DFT results

Q: What does DFT-r2SCAN give for ZnAuO2 (R-3m)?
A: The average volume per atom is 12.1 Å³ per atom.

Task: estimate the r2SCAN+rVV10 result for BiAlS₃ (#14).
Answer: average volume per atom 23.6 Å³ per atom

Q: What does r2SCAN+rVV10 give for OsBr₄ (osmium(IV) bromide) (#61)?
A: The average volume per atom is 27.6 Å³ per atom.

Task: estimate the DFT-r2SCAN result for Ca3Co2Ge7 (Cmmm).
Answer: average volume per atom 18.6 Å³ per atom

Q: What does DFT-r2SCAN give for CaMg₅Sn₆ (#12)?
A: The average volume per atom is 25.1 Å³ per atom.

Task: estimate the r2SCAN+rVV10 result for LiAsI₄ (#15).
Answer: average volume per atom 34.1 Å³ per atom

Task: estimate the DFT-r2SCAN result for V₂Co₉Al (#123).
Answer: average volume per atom 11.0 Å³ per atom

Task: estimate the r2SCAN+rVV10 result for LiTl₂CuSe₂ (#72).
Answer: average volume per atom 22.9 Å³ per atom

Task: estimate the DFT-r2SCAN result for LaAuO₂ (#71).
Answer: average volume per atom 18.7 Å³ per atom

Q: What does DFT-r2SCAN give for K₃LiP₂O₇ (#20)?
A: The average volume per atom is 14.4 Å³ per atom.

Task: estimate the DFT-r2SCAN result for Yb₂RhOsO₆ (#12).
Answer: average volume per atom 11.7 Å³ per atom

Task: estimate the r2SCAN+U result for NaCoAsCl₆ (#149).
Answer: average volume per atom 24.0 Å³ per atom

Task: estimate the DFT-r2SCAN result for Li₈InO₆ (#148).
Answer: average volume per atom 8.9 Å³ per atom

Q: What does DFT-r2SCAN give for Ca₂MnRh₃As₄ (#115)?
A: The average volume per atom is 18.3 Å³ per atom.

Q: What does DFT-r2SCAN give for La₄Ru₂In₅ (#10)?
A: The average volume per atom is 27.3 Å³ per atom.

Q: What does r2SCAN+rVV10 give for Ta₂S₈I (#97)?
A: The average volume per atom is 23.5 Å³ per atom.